formula  space group  case  method  remark  result  experimental value
intermetallic ZrMg₂Ga  I4/mmm, #139  in the ZrIn₂Ga lattice  r2SCAN  -  wavenumber of the lowest-lying optical phonon at the Brillouin zone centre (negative if imaginary) 106.4 cm-1  -
Ta₃V₃N₄ (tantalum vanadium nitride)  P4mm, #99  -  PBEsol  -  density of states N(E) averaged over approximately E_F ± 0.2 eV 0.474 states/eV per atom; Hill-averaged shear modulus G_H 140.9 GPa; VRH Young's modulus 367.2 GPa; second-order elastic constant C11 553.0 GPa; second-order elastic constant C12 230.2 GPa; second-order elastic constant C13 176.7 GPa  -
intermetallic TiAg  Pmma, #51  -  r2SCAN  without LO-TO splitting  highest phonon wavenumber at q = 0 (without LO–TO splitting) 222 cm-1  -
orthorhombic NiTiSi  -  -  PBEsol  without LO-TO splitting  highest phonon wavenumber at q = 0 (without LO–TO splitting) 436 cm-1  -
intermetallic SrPd₂In  P6₃/mmc, #194  -  PET-OMat-S (machine-learned potential)  -  bulk modulus K 44 GPa  -
Sn₂Se (tin selenide)  P6₃/mmc, #194  -  r2SCAN+SOC  -  density of states N(E) averaged over approximately E_F ± 0.2 eV 0.422 states/eV per atom  -
Li₂RbCsBr₂Cl₂  Amm2, #38  -  PET-OMat-S (machine-learned potential)  -  mean atomic volume 32.0 Å³/atom  -
Sc2Cu2S2TeSe  Cm  -  N12  doubtful: the gap is so narrow that the bands may be inverted  effective mass of electrons 1.28 m0  -
intermetallic AgNiSn  P4/nmm, #129  -  WC  -  density of states N(E) averaged over approximately E_F ± 0.2 eV 0.594 states/eV per atom  -
Na₄BaSb₂ (sodium barium antimonide)  R3̄m, #166  -  GW (G0W0@PBEsol)  -  computed VBM–CBM gap 1.42 eV  -
ordered ZnSe₀.₂₅Te₀.₇₅  R3m, #160  -  PBEsol  doubtful  total (electronic + ionic) dielectric constant 11.6  -
Ga2O3  Pbcn  -  DD-r2SCANH  -  computed VBM–CBM gap 5.35 eV  Ga2O3 (β, monoclinic): band gap = 4.8 eV (approximate)